Calculated properties

a Si dangling bond (backed by two Ge and one O) near the interface of HfO2/SiO2 on Si0.75Ge0.25(001) strained to Si, 0.4 Å into the Si0.75Ge0.25 from interface 4, the lower (001) face of Si0.75Ge0.25 against SiO2, total charge 0, reaction: Si-H + H2S → Si-SH + H2 by r²SCAN+rVV10 (remark: one path at one site in one model; not checked against measurements) => energy of the initial state relative to the neutral passivated site alone and H2S in the gas -0.85 eV, energy of the transition state relative to the neutral passivated site alone and H2S in the gas 0.66 eV